Within r2SCAN+rVV10, CsBa20O20 (space group Fmmm) (temperature: 800, phases: crystal) is found to have a mean atomic volume of the crystalline phase from first-principles MD at 800 K of 27.22 Å³/atom.